Simulation summary

C4H10ClF2N (P21/c) by r²SCAN+rVV10 → field gradient Vzz (N) -2.45 ×10²¹ V/m², field gradient's asymmetry (N) 0.83, quadrupole coupling size (N) 1.21 MHz, highest NQR line (N) 1.16 MHz, field gradient Vzz (Cl) -2.95 ×10²¹ V/m², field gradient's asymmetry (Cl) 0.71
LuSeO₃F (P2₁/c) by r²SCAN → field gradient Vzz (F) 4.32 ×10²¹ V/m², field gradient's asymmetry (F) 0.53
Sn₃Pt₂MgCa₂ (Cm) by r²SCAN → field gradient Vzz (Mg) 1.69 ×10²¹ V/m², field gradient's asymmetry (Mg) 0.28, quadrupole coupling size (Mg) 8.13 MHz, highest NQR line (Mg) 2.40 MHz
ZrNi15Ge4 (P4/mmm) by r²SCAN → field gradient Vzz (Zr) 1.90 ×10²¹ V/m², field gradient's asymmetry (Zr) 0.00, quadrupole coupling size (Zr) 8.09 MHz, highest NQR line (Zr) 2.43 MHz
Ir₃RhLa₂Sb₄ (P4̄m2) by r²SCAN → field gradient Vzz (La) 2.06 ×10²¹ V/m², field gradient's asymmetry (La) 0.68, quadrupole coupling size (La) 10.3 MHz, highest NQR line (La) 2.09 MHz, field gradient Vzz (Rh) -5.27 ×10²¹ V/m², field gradient's asymmetry (Rh) 0.00
SnPt₇Ge₂ (I4/mmm) by r²SCAN → field gradient Vzz (Sn) 0.09 ×10²¹ V/m², field gradient's asymmetry (Sn) 0.00
Np₂NaK₃S₆ (C2/m) by r²SCAN+rVV10 → field gradient Vzz (Na) 0.39 ×10²¹ V/m², field gradient's asymmetry (Na) 0.28, quadrupole coupling size (Na) 0.972 MHz, highest NQR line (Na) 0.492 MHz
SiTe3 (Pnma) by r²SCAN+rVV10 → field gradient Vzz (Si) 0.58 ×10²¹ V/m², field gradient's asymmetry (Si) 0.31
Ni₂LaSi (R3̄m) by r²SCAN → field gradient Vzz (La) -20.4 ×10²¹ V/m², field gradient's asymmetry (La) 0.00, quadrupole coupling size (La) 102 MHz, highest NQR line (La) 21.8 MHz, field gradient Vzz (Ni) 4.09 ×10²¹ V/m², field gradient's asymmetry (Ni) 0.00
GaPdNiLa (P3̄m1) by r²SCAN → field gradient Vzz (La) -8.05 ×10²¹ V/m², field gradient's asymmetry (La) 0.00, quadrupole coupling size (La) 40.1 MHz, highest NQR line (La) 8.59 MHz, field gradient Vzz (Ni) 6.61 ×10²¹ V/m², field gradient's asymmetry (Ni) 0.00
La2ScPd9 (P4/mmm) by r²SCAN → field gradient Vzz (La) -1.10 ×10²¹ V/m², field gradient's asymmetry (La) 0.00, quadrupole coupling size (La) 5.46 MHz, highest NQR line (La) 1.17 MHz, field gradient Vzz (Sc) -0.14 ×10²¹ V/m², field gradient's asymmetry (Sc) 0.00
ScY₃P₄ (Cmmm) by r²SCAN → field gradient Vzz (Sc) -0.09 ×10²¹ V/m², field gradient's asymmetry (Sc) 0.08, quadrupole coupling size (Sc) 0.505 MHz, highest NQR line (Sc) 0.108 MHz